derived from the RPA on formation and cohesion (on PBEsol's orbitals) run on Sr2Sb in I4/mmm finished: formation energy of a compound per Sr atom by the RPA = -1.47 eV
derived from the RPA on formation and cohesion (on PBEsol's orbitals) run on CrB-type SrGe finished: formation energy of a compound per Sr atom by the RPA = -1.32 eV
derived from the RPA on formation and cohesion (on PBEsol's orbitals) run on SrSb in P-6m2 finished: formation energy of a compound per Sr atom by the RPA = -2.14 eV